- CdTe, chlorine incorporated on the tellurium sublattice ($\mathrm{Cl_{Te}}$): DD-RSH-CAM distance between Cl and its nearest neighbor Cd in the +1 charge state 2.72 angstrom, Δr(Cl) from the lattice site, q = +1 0.26 angstrom, distance between Cl and its nearest neighbor Cd in the -1 charge state 2.58 angstrom, Δr(Cl) from the lattice site, q = -1 1.21 angstrom